First-principles data

| Crystal | Space group | System | Functional | Remark | Segregation energy to the dislocation for charge state 0, sign chosen so that positive means attraction [eV] |
|---|---|---|---|---|---|
| silicon carbide (SiC) | P63mc | interstitial O at the Si core of the Frank partial of vacancy type, 4H polytype, b = 1/4[0001], line direction ⟨11-20⟩, fault plane (0001), lowest-energy core found, one defect every 12.3 Å along the line | r²SCAN | this method missed its lab check in Si; the clean core has a lower form, which was corrected for | 5.75 |